As dangling bond (backed by one As, one Ga and one In) with S in place of the As near the interface of Al2O3 on As-terminated In0.5Ga0.5As(001), depth 0.9 Å in the In0.5Ga0.5As, upper As-terminated (001) face against Al2O3, interface 1 by HISS (remark: one site in one model; shallow levels aren't counted; includes a wider rearrangement of the stack) -> stable charge with the Fermi level at the VBM of In0.5Ga0.5As 0.00 e, stable charge with the Fermi level at the CBM of In0.5Ga0.5As -2 e